formula & theory & remark & decadic logarithm of the maximum rate coefficient in s⁻¹ at 300 °C in 100 Pa of N2 \\
\hline
the gas-phase reaction Pt(CH3)3Cp → Pt(CH3)3 + Cp & a collision-limit estimate on ωB97M(2)//PBE0-D3(BJ) with Lindemann falloff & not checked against measurements; far from the other functionals & -10.7 \\